We ran r2SCAN+U on KTi4Cl11 (P1) and found that its other spins edge below the valence band top is 0.00 eV and its other spins edge above the conduction band bottom is 0.26 eV. When KCe(NH2)4 (C2/c) is calculated with r2SCAN, the other spins edge below the valence band top is 2.58 eV and the other spins edge above the conduction band bottom is 0.02 eV. We ran r2SCAN+U on RbCeZn2Br8 (R-3) and found that its other spins edge below the valence band top is 0.27 eV and its other spins edge above the conduction band bottom is 0.85 eV. We ran r2SCAN+U on Ba2GdNpO6 (Fm-3m) and found that its other spins edge below the valence band top is 1.71 eV and its other spins edge above the conduction band bottom is 0.58 eV. We ran r2SCAN+U on Rb3TiF6 (P-1) and found that its other spins edge below the valence band top is 4.62 eV and its other spins edge above the conduction band bottom is 0.56 eV. When Eu2(SO4)3 (R-3c) is calculated with r2SCAN, the other spins edge below the valence band top is 0.20 eV and the other spins edge above the conduction band bottom is 3.91 eV. When KPuSn2F8 (P-1) is calculated with r2SCAN+U, the other spins edge below the valence band top is 1.61 eV and the other spins edge above the conduction band bottom is 0.37 eV. We ran r2SCAN+U on Rb3NpF8 (I4/mmm) and found that its other spins edge below the valence band top is 1.03 eV and its other spins edge above the conduction band bottom is 1.32 eV.